DFT results

formula & case & theory & distance from central Se to ligand S [Å] & S–Se–S angle [deg] \\
\hline
gaseous Se(SH)2⁺ & doublet, cation of: bis(sulfanyl)selenium & ωB97X-D3(BJ) & 2.139 & 96 \\